crystal & space group & method & result \\
\hline
Ca$_{3}$Al$_{2}$Ge$_{2}$ & Immm, No. 71 & r²SCAN & volumetric mass density 3.06 g/cm^3; energy above the lowest-energy combination of other phases -12 meV/atom; cohesive energy of the solid 3.64 eV/atom; total DOS at the Fermi energy 0.24 per eV per atom \\
Fe$_{6}$SiB$_{2}$ & Immm, No. 71 & r²SCAN & volumetric mass density 7.11 g/cm^3; energy above the lowest-energy combination of other phases 73 meV/atom; cohesive energy of the solid 5.19 eV/atom; total DOS at the Fermi energy 0.62 per eV per atom \\
Ra$_{3}$SrN$_{2}$F$_{2}$ & Cm, No. 8 & r²SCAN & volumetric mass density 7.32 g/cm^3; energy above the lowest-energy combination of other phases 28 meV/atom; cohesive energy of the solid 4.02 eV/atom \\
Ba$_{2}$NiUO$_{6}$ & Fm$\bar{3}$m, No. 225 & r²SCAN & volumetric mass density 7.66 g/cm^3; energy above the lowest-energy combination of other phases -13 meV/atom; cohesive energy of the solid 6.07 eV/atom \\